{"compound": "BaSnNb2O8", "space_group": "C2/m", "method": "r²SCAN shifted to the HSE06 gap", "n(589 nm) nearly ⊥ bc": 1.82, "real part of the refractive index for E ∥ b at 589 nm": 1.83, "refractive index at 4° from [001] at a wavelength of 589 nm": 1.90}
{"compound": "CmAs", "space_group": "Fm-3m", "method": "r²SCAN+rVV10", "mean atomic basin volume of curium from Bader analysis [Å3]": 20.9, "⟨V_Bader⟩(As) [Å3]": 30.7}
{"compound": "Li2TlNbS4", "space_group": "I-42m", "method": "r²SCAN shifted to the HSE06 gap", "static index of refraction (electronic only)": 2.49, "electronic dielectric constant": 6.22, "n(589 nm)": 2.82, "static electronic birefringence": 0.076, "birefringence Δn at 589 nm": 0.205, "direct absorption edge (α = 1 μm⁻¹) [eV]": 2.44}
{"compound": "Dy3CoAlS7", "space_group": "P6_3", "method": "DFT-r2SCAN", "average Dy Bader charge [e]": 1.99, "average Co Bader charge [e]": 0.94, "average Al Bader charge [e]": 2.36, "average S Bader charge [e]": -1.32}